Calculated properties

We ran DFT (PBEsol) on Cs$_2$HgCl$_4$ in P2$_1$ and found that its effective mass of electrons is 0.62 m_0.

When Ti$_2$CO$_6$ in C222 is calculated with r2SCAN meta-GGA (remark: doubtful), the effective mass of electrons is 1.60 m_0.

We ran SCAN on YInSi$_2$O$_7$ in C2 and found that its effective mass of electrons is 0.47 m_0.

We ran DFT-LDA on RbCdBr3 in Pm-3m and found that its effective mass of electrons is 0.13 m_0.

We ran DFT (PBE) on corundum-type In$_2$O$_3$ and found that its effective mass of electrons is 0.14 m_0. Experiment gives In2O3 (cubic, Ia-3) an electron mass of 0.3 m_e.

We ran DFT (PBE) on Cs$_2$Pb$_2$IBr$_5$ in I4/mmm and found that its effective mass of electrons is 0.21 m_0.

When a free-standing 2D crystal of BP in P6$_3$/mmc (3-layer stack) is calculated with r2SCAN meta-GGA, the effective mass of electrons is 0.07 m_0.

When Sn$_3$SiO$_8$ in Immm is calculated with r2SCAN meta-GGA, the effective mass of electrons is 0.25 m_0.

We ran PBE+D3(BJ) on TeSe$_{11}$ in C2 and found that its effective mass of electrons is 0.09 m_0.

We ran optB88-vdW on ZrSiC$_2$ in R3m and found that its effective mass of electrons is 0.48 m_0.

When Cd$_4$S$_3$O in P-43m is calculated with DFT (PBEsol) (remark: doubtful: the gap is so narrow that the bands may be inverted), the effective mass of electrons is 0.05 m_0.

When CdHg$_2$ZnS$_4$ in Cm is calculated with DFT (PBE), the effective mass of electrons is 0.05 m_0.

When In2GaAlS6 in R3 is calculated with DFT (PBEsol), the effective mass of electrons is 0.11 m_0.

We ran SCAN on SnGe$_4$STe$_4$ in R3m and found that its effective mass of electrons is 0.26 m_0.

When GeSiN2O in Cc is calculated with DFT-LDA, the effective mass of electrons is 0.44 m_0.

When Li$_6$Cl$_4$IBr in Cmmm is calculated with PBEsol+D3(BJ) (remark: doubtful), the effective mass of electrons is 0.40 m_0.

When WMoO6 in Pm is calculated with rVV10 (remark: doubtful), the effective mass of electrons is 0.85 m_0.

We ran WC on Ba$_2$MoWO$_8$ in I-4 (remark: doubtful) and found that its effective mass of electrons is 2.19 m_0.

We ran DFT-LDA on a free-standing 2D crystal of HfPtS$_2$Se$_2$ in Pm (1L nanosheet) and found that its effective mass of electrons is 0.39 m_0.

We ran DFT-LDA on Sc$_3$AlInN$_5$ in Imm2 and found that its effective mass of electrons is 0.31 m_0.

When Al2InGaSb4 in P-42m is calculated with DFT-LDA (remark: doubtful: the gap is so narrow that the bands may be inverted), the effective mass of electrons is 0.11 m_0.

When Ge2BiSb3Te8 in Pm is calculated with rev-vdW-DF2 (remark: doubtful: the gap is so narrow that the bands may be inverted), the effective mass of electrons is 0.12 m_0.

We ran DFT (PBE) on a sheet of Ga2SeS and found that its effective mass of electrons is 0.19 m_0.

When Al5InGa2P2As6 in Pm is calculated with r2SCAN meta-GGA (remark: doubtful), the effective mass of electrons is 0.35 m_0.

We ran DFT (PBEsol) on MgZn$_4$O$_5$ in Cm and found that its effective mass of electrons is 0.18 m_0.

When MoW2S6 in Cm is calculated with r2SCAN+D3(BJ) (remark: doubtful), the effective mass of electrons is 0.52 m_0.

We ran optB88-vdW on a free-standing 2D crystal of Sb$_2$S$_3$ in R-3m (1L nanosheet) and found that its effective mass of electrons is 0.16 m_0.

We ran DFT (PBEsol) on InGa$_4$As$_5$ in I-4 (remark: doubtful: the gap is so narrow that the bands may be inverted) and found that its effective mass of electrons is 0.01 m_0.

When a free-standing 2D crystal of MoSeTe in P-3m1 (2-layer stack) is calculated with DFT-LDA, the effective mass of electrons is 0.54 m_0.

We ran DFT (PBE) on Hf$_3$TiSi$_2$C$_6$ in P31m and found that its effective mass of electrons is 0.37 m_0.

We ran DFT (PBE) on Ag$_2$CS$_3$ in Cmc2$_1$ (remark: doubtful: the gap is so narrow that the bands may be inverted) and found that its effective mass of electrons is 0.73 m_0.

We ran DFT (PBE) on LaLuZr2O7 in Imma and found that its effective mass of electrons is 0.67 m_0.